Calculated properties

DFT (PBEsol) run on CsCl-type ScAl(110), slab thickness = 7.1 Å finished: electronic DOS in a window of about ±0.2 eV centered on the Fermi energy = 1.039 states/eV per atom
DFT (PBE) run on MnFeTe2 (P-3m1) (remark: doubtful) finished: electronic DOS in a window of about ±0.2 eV centered on the Fermi energy = 0.461 states/eV per atom, DOS spin polarization near EF = 39.11 %
rev-vdW-DF2 run on ordered Hf0.5Ti0.5Si2(110) (F222), slab thickness = 8.5 Å finished: electronic DOS in a window of about ±0.2 eV centered on the Fermi energy = 0.614 states/eV per atom
DFT (PBEsol) run on TiGeSi (C2/c) finished: electronic DOS in a window of about ±0.2 eV centered on the Fermi energy = 0.359 states/eV per atom